DFT results

Calculations on the reaction Ti(CH3)2Cp2* + H* → Ti(CH3)2(Cp)* + CpH* on Si-terminated TiSi(210) (axes b < c < a) with optB88-vdW//rev-vdW-DF2 (remark: this method puts whole depositions too far uphill) yield a reaction energy E_rxn, non-interacting separate adsorbates of -0.35 eV. Calculations on SiH2Cl2 on the (0001) face of β-Si3N4 with surface densities of 6.0 nm⁻² Cl and 6.0 nm⁻² NH (associative (non-dissociative) adsorption at 0.67 nm⁻²) with ωB97M-V//r2SCAN+rVV10 (remark: not checked against measurements) yield an E_slab+ads − E_slab − E_ads,free of -0.27 eV. Calculations on the protonolysis reaction MoO2Br2(g) + CH3SH(g) → MoO2(CH3S)Br(g) + HBr(g) with ωB97X-D3(BJ) yield a length of the new molybdenum–sulfur bond in the first reaction product of 2.28 Å, a MBO of the newly formed Mo–S bond in product 1 of 1.19, a charge on Mo in the first product from Hirshfeld population analysis of 0.80 e, a r(H–Br) for the bond formed in the second product of 1.42 Å and a H–Br Mayer bond order in the second product (new bond) of 0.99. With HISS, we obtain for a Ga dangling bond back-bonded to three N atoms near the interface of SiO2 on the polar faces of Al0.25Ga0.75N (0.6 Å into the Al0.25Ga0.75N from interface 1, the metal face, (0001), of Al0.25Ga0.75N against SiO2, total charge 0, reaction: among the atoms of Ga• + HF, a step that breaks F-H and forms Al-F and O-H) (remark: one path at one site in one model; an end point may not be fully relaxed; the path dips below its end; not checked against measurements) an energy change from the isolated neutral dangling bond and gaseous HF to the final state of -1.66 eV. Calculations on one impact of a neutral 35 eV Ar atom on GaN(0001) surface with Cl at three-quarter coverage with respect to the top Ga layer (θ = 0°, impact point 0.1 Å from the topmost atom, Cl, trajectory 0.13 Å from Cl sitting 2.1 Å above the top and 0.40 Å from top-level Ga, T = 0 K) with r2SCAN molecular dynamics (remark: not checked against measurements; one trajectory, not a mean) yield an outgoing kinetic energy of the scattered argon projectile of 2.35 eV, an E_out/Ein for reflected Ar of 6.7 %, a final polar angle of the scattered Ar atom relative to the surface normal of 34 deg and an angular deflection of the scattered argon from its initial direction of 146 deg. With rev-vdW-DF2, we obtain for the reaction Ir(cod)* + O* → Ir(cyclo[CCH2CH2CHCHCH2CH2CH])* + OH* on Ir(100) (cod: 1,5-cyclooctadiene) (remark: this method puts whole depositions too far uphill) a reaction energy E_rxn, non-interacting separate adsorbates of -0.27 eV. With HSE06 ΔSCF on r2SCAN+rVV10 geometries, we obtain for an N atom (in C2CoNO3; bonded to O and Co) of the adsorbed product of the step Co(CO)3(NO) → Co(CO)2(NO)* + CO on hydroxylated monoclinic HfO2(-111), with 2.3 terminal OH and 2.3 bridging OH per nm² (coverage 0.76 per nm²) (remark: its lab check passed, but had no case like this; the product may have lower forms; less sure, as electrons probably drifted into a level that the hole pulls down) a N 1s binding energy (referenced to the vacuum level of the adsorbate-free surface, calibrated to one measured line) of 406.80 eV. Calculations on a shorted capacitor of polar (Pca21) Hf0.5Zr0.5O2 (001) on Ti-ended TiN(111) and under Pd(111) (8 cation planes thick, ordered alloy, rock-salt TiN and fcc Pd strained to fit the film, abrupt single-domain model, polarization counted from cubic fluorite, polarized away from the top interface, at the interface that the polarization points away from) with r2SCAN+rVV10 (remark: not checked against measurements; the top electrode is strained by up to 5.4%; the film became distorted at an interface) yield a N_contacts/A for Zr(film)–Pd(electrode) of 11.4 per nm², a minimum distance between Zr in the film and Pd in the electrode of 3.06 Å and an interatomic distance averaged over Zr(film)···Pd(electrode) contacts of 3.32 Å. Calculations on the surface reaction SiIN(CH3)2_ads → N(CH3)2_ads + SiI_ads on Mo5Si3(110), Si termination with r2SCAN+rVV10//rev-vdW-DF2 (remark: the same calculation in rev-vdW-DF2 missed its lab check) yield a reaction barrier measured from the adsorbed reactant of 0.98 eV. Calculations on migration of the F interstitial in hexagonal tantalum diboride (TaB2) (#191) with r2SCAN+rVV10 on rescaled r2SCAN geometries (remark: not checked against measurements; the real crystal is probably full of vacancies, unlike this ideal one) yield a migration barrier for 3D diffusion without ZPE correction of 1.15 eV and a 3D diffusion barrier with r2SCAN zero-point correction of 1.13 eV. Calculations on F⁻-induced Sc–O bond scission in the Sc2O3 model cluster Sc(OH)2(H2O)-OSc(OH)2(H2O) in water (1 M etchant, 3 more waters treated explicitly, bond from the metal to the incoming group forms first) with B3LYP-D4/C-PCM (remark: this method missed its lab check; the metal has fewer neighbors than in many solids, so may react far more easily than its film; the metal may hold too few waters; ωB97M-V's barriers on metals are below measured ones; forms with a further bridge, which can be much lower, were left out) yield a free-energy increase ΔG at 25 °C between the two states identified by ωB97M-V as setting the barrier of 35.6 kJ mol⁻¹. With HSE, we obtain for Zn on Ga's site next to interstitial Li in β-Ga2O3 (C2/m) (charge +2, spin 1, on the Ga site with 4 O at a mean 1.84 Å, about Cs symmetry, nucleus: Zn with 4 O at 1.80 to 2.08 Å, 1 Ga at 2.50 Å and 1 Li at 2.50 Å, part of the defect, 2.99 Å from the atom with the most spin) (remark: the isotropic part lacks core polarization) an a_iso(⁶⁷Zn) of 0.15 MHz and a ⁶⁷Zn anisotropic hyperfine constant b (A∥ = a + 2b) of 0.08 MHz.